Calculated properties

SOGGA gives trigonal Mg₆Ag₂Ga (P3̄m1) a DOS near EF (about ±0.2 eV) of 0.292 states/eV per atom.
mBJ predicts that orthorhombic ordered Rb₀.₅K₀.₅CO (Cmcm) has an effective mass of electrons of 0.72 m_0.